DFT results

| Formula | Method | Remark | Energy difference E(surface bonds broken) − E(lowest intact form) [eV] |
|---|---|---|---|
| Cu_6/Si$_{0.5}$Ge$_{0.5}$(100)-(2×1) with each surface dimer atom capped by one H | r2SCAN+rVV10 | this method missed its lab check; reactions weren't searched for, so a lower one may exist | -2.33 |
| Nb_3 cluster adsorbed on a freestanding MoS$_{2}$ monolayer with a top-side S vacancy concentration of 1/16 | r2SCAN+rVV10 | this method missed its lab check; reactions weren't searched for, so a lower one may exist | -2.62 |
| Ni5 supported on trimethylsilylated α-cristobalite SiO$_{2}$(101) with OSiMe3 and OH surface densities of 2.4 and 2.4 nm⁻², respectively | r2SCAN+rVV10 | this method missed its lab check; reactions weren't searched for, so a lower one may exist | -1.02 |
| Cu5 supported on H-capped Si(111), with a single H atom per top-layer Si atom | r2SCAN+rVV10 | this method missed its lab check; reactions weren't searched for, so a lower one may exist | -2.37 |
| a 6-atom Re cluster on monolayer MoTe2 | r2SCAN+rVV10 | this method missed its lab check; reactions weren't searched for, so a lower one may exist | -11.04 |
| 6-atom Co cluster on the hydroxylated m-HfO$_{2}$ (-111) surface, with terminal and bridging OH coverages of 2.3 and 2.3 nm⁻² | r2SCAN+rVV10 | this method missed its lab check; reactions weren't searched for, so a lower one may exist | -0.76 |